{"compound": "ZnMn2TiO6", "space_group": "R3", "method": "HSE06 hybrid DFT", "harmonic average of the effective mass of holes over crystal directions [m0]": 3.103, "maximum spin magnetic moment on a single atom [Bohr magnetons]": 4.320}
{"compound": "GeSc2S4", "space_group": "C2/m", "system": "on the lattice of GeIn2S4", "method": "vdW-DF-cx", "harmonic average of the effective mass of holes over crystal directions [m0]": 0.659}